WMoN2(11-20) surface (P3m1, #156), 5.8 Å film
functional: PET-OMAD-S (machine-learned potential)
surface energy: 1.6 J/m^2

Ag2Cd(110) surface (Immm, #71), 9.8 Å film
functional: vdW-DF-cx
remark: doubtful: it includes the strain energy of another functional's geometry
surface energy: 1.1 J/m^2

L11 PtCu(11-20) surface (R-3m, #166), 5.5 Å film
functional: PET-OMAD-S (machine-learned potential)
surface energy: 2.2 J/m^2

hafnium germanate(100) surface (Cmmm, #65), 6.5 Å film
functional: MACE-MPA-0 (machine-learned potential)
surface energy: 0.5 J/m^2

platinum digermanide(010) surface (Pnnm, #58), 15.5 Å film
functional: DFT (PBEsol)
surface energy: 1.3 J/m^2

MnCoGe2(100) surface (C2/m, #12), 5.5 Å film
functional: vdW-DF-cx
remark: doubtful: it includes the strain energy of another functional's geometry
surface energy: 2.0 J/m^2

TaNbC2(11-20) surface (P-6m2, #187), 7.4 Å film
functional: PET-OMat-S (machine-learned potential)
surface energy: 1.9 J/m^2

ScHfSi(11-20) surface (P6_3/mmc, #194), 4.7 Å film
functional: RPBE
remark: doubtful: it includes the strain energy of another functional's geometry
surface energy: 1.0 J/m^2

ZrSnS4(110) surface (Imma, #74), 10.3 Å film
functional: DFT (PBEsol)
surface energy: 0.4 J/m^2

ZrTi2N3(110) surface (I4/mmm, #139), 4.4 Å film
functional: MACE-MPA-0 (machine-learned potential)
surface energy: 1.4 J/m^2

wurtzite gallium(III) nitride(10-10) surface (P6_3mc, #186), 11.2 Å film
functional: DFT (LDA)
remark: doubtful: it includes the strain energy of another functional's geometry
surface energy: 2.0 J/m^2

trigonal potassium fluorogermanate(10-10) surface, 19.5 Å film
functional: DFT (LDA)
remark: doubtful: it includes the strain energy of another functional's geometry
surface energy: 0.3 J/m^2

L10 CoNi(110) surface (P4/mmm, #123), 10.3 Å film
functional: MEAM (force field)
surface energy: 2.0 J/m^2

In3P2Sb(010) surface (Imm2, #44), 13.1 Å film
functional: DFT (PBEsol)
remark: doubtful: it includes the strain energy of another functional's geometry
surface energy: 0.7 J/m^2

TaWMo2(010) surface (Cmm2, #35), 9.1 Å film
functional: MACE-MPA-0 (machine-learned potential)
surface energy: 2.9 J/m^2

zirconium titanate(001) surface (I4_1/a, #88), 7.8 Å film
functional: DFT (PBEsol)
surface energy: 1.1 J/m^2

Cu2Sb-type manganese aluminum germanide(001) surface, 17.5 Å film
functional: DFT (LDA)
remark: doubtful: it includes the strain energy of another functional's geometry
surface energy: 1.7 J/m^2

hexagonal Pd2Ge(10-10) surface, 5.8 Å film
functional: DFT (PBEsol)
surface energy: 1.6 J/m^2

GaAl3N4(100) surface (Pmn2_1, #31), 4.7 Å film
functional: CHGNet 0.3.0 (machine-learned potential)
surface energy: 1.5 J/m^2

CoCu(11-20) surface (R-3m, #166), 7.5 Å film
functional: DFT (PBE)
surface energy: 2.0 J/m^2

HfTiN(100) surface (Cmmm, #65), 10.4 Å film
functional: DFT (PBEsol)
surface energy: 2.3 J/m^2

CdZnTe2(11-20) surface (P3m1, #156), 6.8 Å film
functional: PET-OMAD-S+D3(BJ) (machine-learned potential)
surface energy: 0.5 J/m^2

SnSiO4 (Cmmm), (010) surface, 12.8 Å film
functional: DFT (LDA)
surface energy: 1.5 J/m^2

ScInN2(11-20) surface (P3m1, #156), 5.3 Å film
functional: DFT (r2SCAN)
surface energy: 1.7 J/m^2